Compound & Case & Method & Remark & Result \\
\hline
amorphous indium-zinc oxide (1:1 In:Zn) & O atom (of a hydroxyl; neighbours Zn at 2.00 Å (which has 4 O), In at 2.20 Å (5 O), In at 2.22 Å (5 O); H at 1.009 Å; 1.01 Å from the defect) at an O vacancy holding two H (charge +2; as one H on metal and a hydroxyl; the missing O was bonded to 2 In and 2 Zn; nearest metals Zn at 1.9 Å, In at 2.1 Å, Zn at 2.6 Å, In at 3.0 Å and In at 3.6 Å) & r²SCAN & such values missed their lab check; a learned potential made the glass & C_Q(¹⁷O) -3.70 MHz; asymmetry parameter of the nuclear quadrupole interaction 0.40 \\
non-crystalline In–Ga–Zn oxide with [In]:[Ga]:[Zn] = 1:2:1 & O atom (bonded to 2 In, 1 Ga and 1 Zn at 1.95 to 2.31 Å), quenched structure 5, no defects & LAK on r2SCAN geometries & such values missed their lab check; a learned potential made the glass & C_Q(¹⁷O) 2.05 MHz \\
amorphous indium-gallium oxide (1:5 In:Ga) & O atom (bonded to 1 In and 2 Ga; 3.34 Å from the defect) at an O vacancy holding two H (charge +2; as one H on metal and a hydroxyl; the missing O was bonded to 3 Ga; nearest metals Ga at 1.9 Å, Ga at 2.2 Å, Ga at 2.3 Å, In at 3.5 Å and Ga at 3.7 Å) & HSE06 on r2SCAN geometries & such values missed their lab check; a learned potential made the glass & C_Q(¹⁷O) 3.87 MHz \\
amorphous In-Ga oxide (In:Ga = 1:2) & O atom (bonded to 2 In and 1 Ga; 3.81 Å from the defect) at interstitial H (charge +1; as a hydroxyl; nearest metals Ga at 2.5 Å, In at 2.6 Å, Ga at 2.7 Å, Ga at 2.8 Å and In at 3.2 Å) & HSE06 on r2SCAN geometries & such values missed their lab check; a learned potential made the glass & C_Q(¹⁷O) -3.80 MHz \\